[optB88-vdW] SnSe2, nanosheet, on the lattice of ZrSe2: VBM depth below vacuum = 6.1 eV
[PBEsol] BiSb3S6, nanosheet: VBM depth below vacuum = 5.8 eV
[PBE] Sb2Te2Se, nanosheet, +1% biaxial strain in its plane: VBM depth below vacuum = 5.0 eV
[PBEsol] PtSSe, nanosheet (remark: doubtful): VBM depth below vacuum = 6.3 eV
[HSE06@PBE] GaS, nanosheet, -0.75% uniaxial strain in its plane, at right angles to a shortest lattice vector: VBM depth below vacuum = 6.8 eV
[HSE06@PBE] In2Ga2SSe3, nanosheet, +0.75% biaxial strain in its plane (remark: doubtful): VBM depth below vacuum = 6.4 eV
[HSEsol] V2S3Se, nanosheet (remark: doubtful: this k-mesh is coarse for a metal): VBM depth below vacuum = 6.5 eV
[PBEsol] HfZrS2Se2, nanosheet, +1% biaxial strain in its plane: VBM depth below vacuum = 5.9 eV
[HSE06@PBE] Sn3S4Se2, sheet (remark: doubtful): VBM depth below vacuum = 6.6 eV
[PBEsol] GeS2, nanosheet, +3% uniaxial strain in its plane, at right angles to a shortest lattice vector, other dimensions held: VBM depth below vacuum = 5.6 eV
[SCAN] GaSe, nanosheet: VBM depth below vacuum = 6.0 eV
[HSE06] CdBr2, nanosheet, on the lattice of CdCl2: VBM depth below vacuum = 7.7 eV
[PBEsol] GeBi2Te4, nanosheet: VBM depth below vacuum = 5.2 eV
[r²SCAN] TiSnS4, nanosheet, +2.4% biaxial strain in its plane: VBM depth below vacuum = 6.9 eV
[PBEsol] SnBiSbTe4, nanosheet: VBM depth below vacuum = 5.0 eV
[HSE06@PBE] MoTe2, nanosheet: VBM depth below vacuum = 5.0 eV
[PBE] H3OF, sheet: VBM depth below vacuum = 8.8 eV
[PBEsol] MoSSe, nanosheet (remark: doubtful): VBM depth below vacuum = 6.0 eV
[r²SCAN] PtAsF, nanosheet (remark: doubtful): VBM depth below vacuum = 6.3 eV
[PW91] Ti2MoS4Se2, nanosheet (remark: doubtful): VBM depth below vacuum = 6.2 eV
[PBE] WSTe, nanosheet, -1% biaxial strain in its plane (remark: doubtful): VBM depth below vacuum = 4.3 eV
[PBEsol] GaTe, nanosheet, +1.5% biaxial strain in its plane: VBM depth below vacuum = 5.3 eV
[PBE] Sc2SeTe2, sheet (remark: doubtful): VBM depth below vacuum = 5.3 eV
[HSE06] ZrPtS4, nanosheet, +1.6% uniaxial strain along a shortest lattice vector: VBM depth below vacuum = 6.6 eV
[PBEsol] MgBi2Se4, nanosheet: VBM depth below vacuum = 5.2 eV
[HSE06@PBE] Mg2GeBr6, nanosheet, on the lattice of Mg2SnBr6: VBM depth below vacuum = 7.1 eV
[TPSS] CdSn5O6, sheet (remark: doubtful): VBM depth below vacuum = 4.8 eV
[PBEsol] ScSbSe2Te, nanosheet (remark: doubtful): VBM depth below vacuum = 4.7 eV
[LDA] InSe, nanosheet, -1.5% biaxial strain in its plane: VBM depth below vacuum = 6.1 eV
[PBEsol] As2S3, nanosheet: VBM depth below vacuum = 5.4 eV
[r2SCAN+rVV10] MgCl2, nanosheet: VBM depth below vacuum = 8.6 eV
[LAK] HfSe2, nanosheet: VBM depth below vacuum = 6.1 eV